Q: What does r²SCAN ΔSCF give for a Zn atom (with a share of the trapped electrons; neighbours O at 1.97, 1.98 and 2.10 Å; nearest metal Ga at 2.34 Å; 3.58 Å from the defect) at interstitial H (charge -1; as a hydroxyl; nearest metals In at 2.5 Å, Ga at 2.6 Å, In at 2.8 Å, In at 2.8 Å and Zn at 2.9 Å) in a-InGaZnO4 (low density, 5.53 g/cc) (remark: not checked against measurements; a learned potential made the glass; it may ionize in a larger cell; metals trap two of the electrons, and in HSE06 such forms are almost never as stable as charge +1; without the cell's charged background, about 0.2 eV higher per unit of positive charge)?
A: The Zn 2p core-level binding energy shift relative to the Zn average in the defect-free film is -0.25 eV.